beta-Y2Si2O7, (100) plane strained biaxially by -0.75%; DFT (PBEsol); energy relative to the unstrained structure 0.988 meV per atom; average in-plane stress (tensile positive) -1.398 GPa
hexagonal HfRhGe [#189], (10-10) plane strained biaxially by +1.5%; PET-OMat-S (machine-learned potential); energy relative to the unstrained structure 5.785 meV per atom; average in-plane stress (tensile positive) 3.634 GPa